Task: estimate the r2SCAN+rVV10 result for the (011̄1) facet of Ho₂O₂(CN₂) in P3̄m1.
Answer: surface energy γ 0.96 J/m²

Task: estimate the Boltzmann equation in r2SCAN result for BaCu2S2 in I4/mmm.
Answer: mean fractional phonon linewidth at T = 300 K from r²SCAN Boltzmann transport calculations 12.89 %

Q: What does DFT (r2SCAN) give for Y₃Co₂Ge₇ in Cmmm?
A: The heat of formation is -0.57 eV atom⁻¹.

Task: estimate the DFT (r2SCAN) result for Mg₄TiN₄ in Cmcm (temperature: 300).
Answer: lattice thermal conductivity along the most conductive direction at 300 K (BTE, r2SCAN) 15.30 W m-1 K-1, directionally averaged lattice thermal conductivity κl at 300 K for a monoisotopic composition (Peierls–Boltzmann equation, r2SCAN) 14.22 W m-1 K-1, four-phonon scattering rate of heat-carrying phonons normalized to their total rate at 300 K (Boltzmann equation, r2SCAN functional) 3.1 %, cutoff MFP giving half of the total lattice thermal conductivity at 300 K by the BTE with the r2SCAN meta-GGA 60.9 nm, a-axis lattice thermal conductivity at 300 K (r2SCAN, phonon BTE) 12.27 W m-1 K-1 and b-axis lattice thermal conductivity at 300 K from the Boltzmann transport equation with r2SCAN 14.41 W m-1 K-1